Simulation summary

crystal; system; theory; WF [eV]
Hf2MoS6; atomically thin sheet; PBEsol; 5.70